| Crystal | Symmetry | Case | Theory | Remark | Result |
|---|---|---|---|---|---|
| L12 Pt₃Ag | Pm3̄m, #221 | geometry optimized at the r²SCAN level | r2SCAN + spin-orbit coupling | - | ρ₀λ figure of merit in the constant-mean-free-path approximation 7.56 ×10⁻¹⁶ Ω m² |
| amorphous-phase GeS₂ | - | reaction Ge-S + HF → Ge-F + H-S of one molecule with one Ge-S bond, after reaction at a typical 2.27 Å bond between the Ge under attack (4 S neighbors) and the leaving S (2 Ge neighbors, bond angle 82°) | r2SCAN+rVV10 | a learned potential made the glass | Ge–S distance for the scissile bond (attacked to departing atom) 4.18 angstrom; d(Ge–F) between the attacked atom and the F from the molecule 1.77 angstrom; F–H distance (F from the molecule, H the transferred atom) 2.33 angstrom; r(leaving S···transferred H) 1.35 angstrom |
| Rh/O/Rh sandwich with fcc (001) leads and an O coverage of 3.5 atoms/nm² | - | from bottom to top, no twist between close-packed directions | r2SCAN meta-GGA | this method missed its lab check; an idealized interface; it has moments that may be an artifact | smallest work of separation among the possible fracture planes 4.00 J/m2 |
| TiN(100) (clean surface) | - | reaction Mo(C6H6)2 → C12H11Mo* + H* (by C-H scission, on the surface's metal atoms) at a full inhibitor layer of butanethiol (bound by BuSH → C4H9S* + ½ H2; 5.6 per nm²), 1.78 nm² supercell, gas pressure 10 Pa | transition-state theory on optB88-vdW//r2SCAN+rVV10 | not checked against measurements; a structure isn't fully relaxed; from a constrained structure, not a true saddle; its electronic state is in doubt; the final products' energy is unknown; the inhibitors move aside, over an unknown barrier; the reference layer relaxed to a lower form; with estimated vibrations | log10 of the net turnover frequency in s⁻¹ at 150 °C, neglecting competing reactions -78.4; log10 of the net turnover frequency in s⁻¹ at 250 °C, neglecting competing reactions -63.4; log10 of the net turnover frequency in s⁻¹ at 350 °C, neglecting competing reactions -53.2 |
| elemental silicon | - | substitutional Cr (CrSi), charge -1, spin 3/2, about C3v symmetry, nucleus: Si with 4 Si at 2.32 to 2.36 Å, 3.8 Å from the atom with the most spin, mean of 3 alike | DD-PBE0 on HSE06 geometries | the isotropic part lacks core polarization | Fermi-contact hyperfine coupling a for silicon-29 -3.85 MHz; b(²⁹Si) (A∥ = a + 2b) 0.19 MHz |
| the gas-phase dissociative electron attachment e⁻ + SiMe2(NH2)2 → SiMe(NH2)2⁻ + CH3 | - | - | r2SCAN-D4//ωB97X-D3(BJ) | not checked against measurements | thermodynamic threshold energy at 0 K 3.06 eV |
| N at the Σ19 (116)[11̄0] symmetric tilt grain boundary in bcc Mo | - | Γ = 1/0.61 atoms/nm² | DFT (PBEsol) | only its sign in r2SCAN was checked against measurements | Δ(2γ_int) per solute atom in the Rice-Wang model, solute at its most stable site on either fracture surface (negative = embrittling) -0.76 eV |
| the gas-phase dissociative ionization e⁻ + C(OH)2 → C(OH)⁺ + OH + 2 e⁻ | - | - | ωB97M-V//ωB97X-D3(BJ) | not checked against measurements | thermodynamic threshold energy at 0 K 12.62 eV |
| interstitial Mo atom in a-SiOₓ (x = 1.5) | - | q = 0, mean over supercells | PBEsol on r2SCAN geometries | not checked against measurements; the glass is a bond-switching model; an electronic state is unsure | ΔE‡ for 10 Å migration from the lowest-energy site 4.43 eV |
| methylated silica glass (SiCOH) with three Si atoms per methyl group (simulation cell Si₃₀C₁₀O₅₅H₃₀) | - | reaction Si-CH3 + H2O → Si-OH + CH4 of one molecule with one Si-CH3 bond, one representative 1.83 Å Si–C bond, first shell of attacked Si: 3 O + 1 C, of leaving C: 3 H + 1 Si at 110°, 111° and 111° from the bond, values for the reacted structure | r2SCAN+rVV10 | the glass is a bond-switching model | d(Si–O) between the attacked atom and the O from the molecule 1.63 angstrom |
| rutile-type TiO₂ | - | (100) film strained 50% of the way to the lattice of MoO2, space group Pnnm, the ideal rutile cell's axes | DFT-LDA | not checked against measurements; undoped rutile TiO2 comes out much too soft | P_ion (formal charges) 0.0 μC/cm2 |
| amorphous SiO₂ with a methylated surface, used as a model of SiOCH, having 2.8 Si-CH₃ and 1.4 OH per square nanometer | - | reaction O-[C3H9Si]* + Ru(dmpd)2 → O-Ru(dmpd)* + [C3H9Si]dmpd (Ru(dmpd)2 = bis(2,4-dimethylpentadienyl)ruthenium) at a full inhibitor layer of (dimethylamino)trimethylsilane (bound by SiMe3(NMe2) + H* → SiC3H9* + C2H7N; 0.7 per nm²), 1.45 nm² supercell, gas pressure 10 Pa | transition-state theory on rev-vdW-DF2//r2SCAN+rVV10 | not checked against measurements; from a constrained structure, not a true saddle; one patch of a glass that a learned potential made; the final products' energy is unknown; the slab may have a lower form; with estimated vibrations | log10 of the net turnover frequency in s⁻¹ at 150 °C, neglecting competing reactions -29.5; log10 of the net turnover frequency in s⁻¹ at 250 °C, neglecting competing reactions -24.1; log10 of the net turnover frequency in s⁻¹ at 350 °C, neglecting competing reactions -20.4 |
| wurtzite Al₀.₆₇Sc₀.₃₃N carrying Zn on the cation sublattice at 4.17% site occupancy and O on the anion sublattice at 4.17% site occupancy | - | zero stress, single Al₃₀Sc₁₆Zn₂N₄₆O₂ SQS, monodomain state | DFT-LDA | not checked against measurements | stiffness coefficient C11 305 GPa; stiffness coefficient C12 163 GPa; stiffness coefficient C13 139 GPa; stiffness coefficient C33 172 GPa; stiffness coefficient C44 102 GPa |
| isolated neutral Be–Sr diatomic system | - | lowest electronic state located, positive if the negative end points away from Sr | scalar-relativistic r2SCAN | - | dipole at 1.4 Å internuclear separation 4.97 D; dipole at 1.5 Å internuclear separation 4.49 D; dipole at 1.6 Å internuclear separation 4.18 D; dipole at 1.8 Å internuclear separation 4.37 D; dipole at 2 Å internuclear separation 5.25 D; dipole at 2.2 Å internuclear separation 6.23 D |
| β-tungsten monoboride | - | (101)-oriented single crystal, current direction [101̄], completely diffuse boundary scattering at the surfaces | r2SCAN + a Boltzmann size-effect model | not checked against measurements; its bulk resistivity comes from a calculation that missed its lab check | 295 K resistivity of a square nanowire, 5 nm × 5 nm cross-section 27.2 micro-ohm cm; 295 K resistivity of a square nanowire, 10 nm × 10 nm cross-section 20.3 micro-ohm cm; 295 K resistivity of a square nanowire, 20 nm × 20 nm cross-section 16.9 micro-ohm cm |
| CH₄ on (010)-oriented NiSi with a mixed Ni/Si terminating layer (crystal axes chosen so that b < a < c) | - | - | RPBE//rev-vdW-DF2 | the same calculation in rev-vdW-DF2 missed its lab check | ΔE_ads (negative for stable adsorption) 0.08 eV |
| vacancy-compensated Be-doped Pca2₁ HfO₂, Be on 6.25% of cation sites and vacancies on 3.12% of O sites | - | stress-free, one SQS (Hf₃₀Be₂O₆₂), homogeneous switching, polar layers become spacers and spacers become polar | r2SCAN+rVV10 | - | mean anion shift relative to the cation sublattice 0.445 angstrom; average dynamical charge per anion along the switching path -1.99 e |
| N_O in amorphous In-Ga oxide (In:Ga = 2:1) | - | oxygen position formerly bound to four indium atoms at 2.12, 2.15, 2.24 and 2.26 Å, Fermi level at the bottom of the conduction band, relative to half a molecule each of N₂ and O₂ | HISS | a learned potential made the glass; not checked against measurements, and a related check on crystals missed; a single hole may be bound too weakly; one site in one model | formation energy in charge state 0 4.52 eV |
| amorphous oxide with a metal composition of In:Ga:Zn = 2:1:1 | - | O atom (of a hydroxyl; neighbours In at 2.16 Å (which has 5 O), In at 2.22 Å (6 O); H at 0.980 Å; 0.98 Å from the defect) at interstitial H (charge +1; as a hydroxyl; nearest metals Zn at 2.5 Å, In at 2.6 Å, In at 2.7 Å, In at 2.9 Å and In at 3.2 Å), 1 eV smearing, energy calibration from the experimental ZnO peak position | r2SCAN with a full core hole | such values missed their lab check; a learned potential made the glass | O K-edge absorption threshold (taken at a cross-section of 0.25 Mb) 533.15 eV; spectral centroid E_c of the oxygen K-edge absorption in the range 528 to 548 eV 538.96 eV; photon energy of the 1st of 3 absorption maxima at the oxygen K edge 535.7 eV; hν at the 2nd of 3 O K-edge absorption maxima 541.2 eV; energy of the 3rd of 3 peaks in the O K-edge XAS spectrum 545.7 eV |
| gaseous triphenylbismuth (BiPh3) | - | Bi atom (bonded to 3 C), molecule in isolation | r2SCAN ΔSCF on r2SCAN+rVV10 geometries | its lab check passed, but lacked some of these elements | core-level Bi 4f7/2 binding-energy shift (relative to Bi bonded to 3 C in gaseous BiMe3) -0.24 eV; initial-state part of the Bi 4f7/2 shift (relative to Bi bonded to 3 C in gaseous BiMe3) 0.31 eV; final-state (screening) part of the Bi 4f7/2 shift (relative to Bi bonded to 3 C in gaseous BiMe3) -0.55 eV |
| indium gallium zinc oxide | P2/m, #10 | N–F defect pair (NO–FO), Ga and Zn ordered in rows, charge +1, spin 1/2, on the O site with 2 Ga and 2 Zn at a mean 2.03 Å and the O site with 3 In and 1 Zn at a mean 2.12 Å, about Cs symmetry, nucleus: Zn with 4 O at 1.94 to 2.02 Å, 2.57 Å from the atom with the most spin | HSE06 hybrid DFT | the isotropic part lacks core polarization | isotropic hyperfine coupling constant of ⁶⁷Zn -14.5 MHz; axial component (A∥ − A_iso)/2 of the ⁶⁷Zn hyperfine tensor 1.91 MHz |
| magnesium monoxide | - | vacancy–Sn defect pair (VMg–SnMg), in the energetically most favorable arrangement on its migration route | DFT (PBEsol) | not checked against measurements | minimum principal component of the elastic dipole tensor for q = 0 (positive = expansive) 5.3 eV; intermediate eigenvalue of the elastic dipole tensor in charge state 0 (positive for lattice expansion) 5.7 eV; largest principal value of the elastic dipole tensor in charge state 0 (positive for lattice expansion) 7.4 eV |
| *HCOOH + *Cl → *HCOO + *HCl on Cu(111) | - | - | RPBE//rev-vdW-DF2 | - | E_act vs. separately adsorbed reactants 0.60 eV |
| gas-phase ion-pair formation e⁻ + MoO2Cl2(SMe2) → MoOCl2(SMe2)⁺ + O⁻ + e⁻ | - | - | PBE0-D3(BJ)//ωB97X-D3(BJ) | not checked against measurements | thermodynamic threshold energy at 0 K 11.10 eV |